(100)-oriented tetragonal RbCaCl₃ surface (P4/mbm), 3.7 Å film
functional: DFT (r2SCAN)
electron affinity χ: 1.83 eV

(001)-oriented monoclinic ZrSnO₄ surface (C2/c), 3.8 Å film
functional: HISS
electron affinity χ: 3.23 eV

(001)-oriented tetragonal GaSb surface (P4₂/mnm), 8.7 Å film
functional: vdW-DF2
electron affinity χ: 4.59 eV
experiment: GaSb (cubic, F-43m): electron affinity 4.06 eV (300 K)

(010)-oriented monoclinic BaSn₅Te₆ surface (C2/m), 13.6 Å film
functional: hybrid DFT (HSE06)
electron affinity χ: 4.20 eV

ZrSnS3Se (Pmn21), sheet, 2 layers
functional: HSE06+D3
remark: doubtful
electron affinity χ: 5.97 eV

(11-20)-oriented rhombohedral Li₂YO₆I surface (R-3), 5.1 Å film
functional: hybrid DFT (HSE06)
electron affinity χ: 4.18 eV

(11-20)-oriented trigonal CsSnSbBr₆ surface (P312), 3.7 Å film
functional: DFT-PBEsol
electron affinity χ: 3.75 eV

avogadrite (KBF4) (Pnma), (100) surface, 13.0 Å film
functional: DFT-PBEsol
electron affinity χ: 0.70 eV

tetragonal In₂PbF₄ (I4/mmm), two-dimensional crystal, 3 layers
functional: DFT (r2SCAN)
electron affinity χ: 3.55 eV

(100)-oriented monoclinic Ga₃PAs₂ surface (C2), 17.8 Å film
functional: MS0
electron affinity χ: 4.01 eV

(110)-oriented tetragonal Na₃BrI₂ surface (I4/mmm), 15.7 Å film
functional: WC
electron affinity χ: 2.43 eV

TaNbO5 (P21/m), (010) surface, 3.8 Å film
functional: HSE06@PBE
electron affinity χ: 3.25 eV

CaZrNi2Sb2 (R3m), (11-20) surface, 4.3 Å film
functional: DFT-PBEsol
electron affinity χ: 3.17 eV

(100)-oriented orthorhombic Cd₂Zn₃S₂Se₃ surface (Imm2), 4.0 Å film
functional: BEEF-vdW
electron affinity χ: 3.87 eV

(10-10)-oriented trigonal RbKNaSb surface (P-3m1), 4.9 Å film
functional: MS1
electron affinity χ: 1.31 eV

CsKS (P4/nmm), (100) surface, 10.1 Å film
functional: HSEsol
electron affinity χ: 0.95 eV